r2SCAN+rVV10 run on α-cristobalite SiO2(101) with 4.9 single silanols per nm², reaction O-H* + GaCl3 → O-GaCl2* + HCl (first ligand exchange), 1.63 nm² cell (remark: not checked against measurements) finished: E(pre-reaction complex) − E(surface) − E(gas-phase reactant) = -1.31 eV, energy of the separated products relative to the separated reactants = -0.54 eV, energy of the adsorbed products relative to the separated reactants, prior to desorption = -0.94 eV, energy change on desorption of the product molecule (adsorbed → gas) = 0.40 eV